initially bare AlN(10-10), after replacing 2.2 N per nm² by 3 Cl each, reaction N(surface) + 3 HCl(g) → 3 Cl(surface) + NH3(g), 0.93 nm² cell
functional: rev-vdW-DF2//r2SCAN+rVV10
remark: not checked against measurements
average ΔE of reaction over the coverage range from zero to the present coverage: -4.71 eV
mean energy of reaction for raising the coverage from 1.1 per nm² to this value: -4.43 eV

pristine Cu(111), reaction HfI4 → HfI3* + I* at a full inhibitor layer of acetic acid (bound by AcOH → C2H3O2* + ½ H2; 6.7 per nm²), less one molecule per cell,, in-plane cell area 1.48 nm², pressure of the gas 10 Pa
functional: transition-state theory on optB88-vdW//r2SCAN+rVV10
remark: not checked against measurements; from a constrained structure, not a true saddle; the inhibitors move aside, over an unknown barrier; the top may be a constrained point on the way into the layer; with estimated vibrations
log10 of net reaction events per site per second at 150 °C, disregarding competing reactions: -1.5
log10 of net reaction events per site per second at 250 °C, disregarding competing reactions: -1.2
log10 of net reaction events per site per second at 350 °C, disregarding competing reactions: -1.0

the Si adatom on Rh-terminated Pnma Rh2Si(100), ideal cut, lowest-energy termination
functional: DFT (PBEsol)
remark: not checked against measurements
effective formation energy (stoichiometric bulk reference, 300 °C): 1.29 eV

SnO₂ (amorphous), reaction Sn-O + HF → Sn-F + H-O of one molecule with one Sn-O bond, one bond chosen as representative, 2.05 Å long, coordination 6 O at the attacked Sn and 3 Sn at the leaving O, angles to the bond at that O 102° and 130°
functional: r2SCAN+rVV10
remark: this method missed its lab check on reaction energies; a learned potential made the glass; other bonds change too; the search is unsure in glasses with a metal; the molecule falls apart with no barrier; the attacked bond doesn't fully break
change in Gibbs free energy on reaction at 1 bar per gaseous species and 25 °C: 0.82 eV
change in Gibbs free energy on reaction at 1 bar per gaseous species and 400 °C: 1.40 eV
change in Gibbs free energy on reaction at 1 bar per gaseous species and 900 °C: 2.14 eV

S vacancy near the h-BN/monolayer MoS₂ interface, 1.5 Å into the monolayer MoS2 from interface 1, total charge 0, reaction: the S vacancy + H2 → 2 H on its cations
functional: HSE06+D3(BJ)
remark: one path at one site in one model; may include a change elsewhere in the stack; a lower spin state wasn't relaxed; not checked against measurements
energy of the transition state with respect to the neutral site plus free H₂: 0.52 eV

gas-phase reaction SiF3(NHtBu) → SiF3(NH2) + Me2C=CH2
functional: ωB97M-V//PBE0-D3(BJ)
remark: not checked against measurements
reaction enthalpy ΔHr at T = 298 K: 66.3 kJ/mol
ΔG (298 K, 1 bar): 11 kJ/mol
ΔG (500 K, 1 bar): -28 kJ/mol
ΔG (700 K, 1 bar): -67 kJ/mol

zircon-type HfSiO₄, fluorine interstitial, dopant-favourable growth limit, μ_F − μ_F(elemental) = -2.73 eV
functional: r2SCAN with HSE06 band edges + a polaron self-interaction correction
remark: a lower state may be missing; not checked against measurements
formation energy E_f of the defect with charge 0 for a Fermi level at the top of the valence band: 3.75 eV

In3AlAs4 in P-43m, Mo on Al's site, an ordered alloy, in the growth that favours it most, with chemical potentials relative to the elements of -0.35 eV for Mo and -0.92 eV for Al
functional: r2SCAN+rVV10 with HSE06 band edges
remark: not converged with the cell's size; not checked against measurements
formation energy E_f of the defect with charge +2 for a Fermi level at the top of the valence band: 1.66 eV

one Ti atom on free-standing pristine monolayer h-BN, where it lands, in a periodic sheet of 72 atoms
functional: HSE06+rVV10 on r2SCAN+rVV10 geometries
highest occupied eigenvalue aligned to the electrostatic vacuum potential on the atom's side: -3.48 eV
LUMO energy relative to the vacuum level on the atom's side: -1.78 eV

wurtzite GaN in P63mc, vacancy of N next to interstitial H, charge 0, Cs symmetry, local vibrational mode: the highest of 3, an asymmetric Ga-H-Ga stretch
functional: DFT (r2SCAN)
proportion of the vibrational mode's kinetic energy localised on the hydrogen of the defect: 0.98
angle between the c axis and the displacement of the defect H atom: 89 degrees

CC(O)CCO/Mo(321)
functional: optB88-vdW//rev-vdW-DF2
remark: the same calculation in rev-vdW-DF2 missed its lab check
formation energy (gas-phase references: CH₄, H₂O, H₂): 3.39 eV

bare Ru(0001), HfCl4 adsorbed on a full inhibitor layer of benzotriazole (bound by benzotriazole → C6H5N3*; 1.9 per nm²), less one molecule per cell,, 1.57 nm² cell
functional: rev-vdW-DF2//r2SCAN+rVV10
remark: not checked against measurements
molecular ΔE_ads (negative for binding): -2.63 eV